DFT results

Compound & Space group & System & Theory & Remark & Result \\
\hline
In$_{2}$GaP$_{2}$As & P3m1 & biaxial ε$_{∥}$ = +2%, (10$\bar{1}$0) plane & PET-OMAD-S (machine-learned potential) & - & energy relative to the unstrained structure 7.200 meV atom⁻¹; mean in-plane normal stress in the tension-positive convention 2.288 GPa \\
Si$_{2}$CGe & Pm & biaxial ε$_{∥}$ = -2.25%, (001) plane & DFT-PBEsol & doubtful & energy relative to the unstrained structure 13.65 meV atom⁻¹ \\
Ga3AlN4 & P-43m & +1% biaxial strain in the (001) plane & GFN1-xTB (tight binding) & - & energy relative to the unstrained structure 1.170 meV atom⁻¹; mean in-plane normal stress in the tension-positive convention 1.451 GPa \\
Cu$_{2}$TlInSe$_{4}$ & I$\bar{4}$ & uniaxially strained by -2.4% along [001] & PET-OMAD-S (machine-learned potential) & - & energy relative to the unstrained structure 1.285 meV atom⁻¹; tension-positive uniaxial stress -0.657 GPa \\